DFT results

LDA gives Ti4CuGaN2 in P-6m2 a density of states within about 0.2 eV of the Fermi level of 0.619 states/eV per atom.